DFT results

Task: estimate the r²SCAN+D3(BJ) result for monoclinic BiSb3SeTe5 (Cm, #8) (-3% biaxial (001) strain at constant perpendicular cell length).
Answer: strain energy 19.43 meV/atom and mean in-plane stress (negative in compression) -3.403 GPa

Q: What does MACE-MPA-0 (machine-learned potential) give for tetragonal CuMnSb (I-4m2, #119) (+1.5% isotropic strain within the (110) plane)?
A: The strain energy is 2.315 meV/atom and the mean in-plane stress (negative in compression) is 1.291 GPa.

Task: estimate the GFN1-xTB (tight binding) result for rhombohedral Ti4C3N (R-3m, #166) (-2% isotropic strain within the (0001) plane).
Answer: strain energy 11.78 meV/atom and mean in-plane stress (negative in compression) -10.24 GPa

Task: estimate the PET-OMAD-S (machine-learned potential) result for Sr3ZrTi2O9 (P-3m1) (+1.5% biaxial strain in the (11-20) plane).
Answer: strain energy 5.423 meV/atom and mean in-plane stress (negative in compression) 4.523 GPa

Q: What does MACE-MPA-0 (machine-learned potential) give for WMo (Cmme) (+2% biaxial strain in the (010) plane)?
A: The strain energy is 19.06 meV/atom and the mean in-plane stress (negative in compression) is 9.192 GPa.

Q: What does GFN1-xTB (tight binding) give for orthorhombic Al3P2As (Pmm2, #25) ([001]–[100] shear strain: +2.4%)?
A: The strain energy is 1.759 meV/atom and the shearing stress is 1.094 GPa.

Q: What does revPBE give for cuprite cuprous oxide ([001]–[110] shear strain: +6.75%)?
A: The strain energy is 0.709 meV/atom and the shearing stress is 0.284 GPa.

Q: What does SevenNet-0 (machine-learned potential) give for tetragonal sodium lanthanum titanate (NaLaTi2O6) (I-42m, #121) ([110]–[001] shear strain: +4.5%)?
A: The strain energy is 3.001 meV/atom and the shearing stress is 3.396 GPa.

Q: What does MACE-MPA-0+D3(BJ) (machine-learned potential) give for CdI2-type hafnium disulfide (+3% biaxial (0001) strain at constant perpendicular cell length)?
A: The strain energy is 20.99 meV/atom and the mean in-plane stress (negative in compression) is 4.790 GPa.

Task: estimate the MACE-MPA-0 (machine-learned potential) result for orthorhombic CuSn4 (Ccce, #68) (+3% isotropic strain within the (010) plane).
Answer: strain energy 8.911 meV/atom and mean in-plane stress (negative in compression) 1.765 GPa

Task: estimate the PBE result for trigonal MgZn2S2Se (P3m1, #156) (-1.5% isotropic strain within the (0001) plane).
Answer: strain energy 4.060 meV/atom and mean in-plane stress (negative in compression) -1.891 GPa

Task: estimate the PET-MAD-S 1.6 (machine-learned potential) result for In2NAs (R3m) (+1.5% biaxial strain in the (11-20) plane).
Answer: strain energy 4.622 meV/atom and mean in-plane stress (negative in compression) 2.192 GPa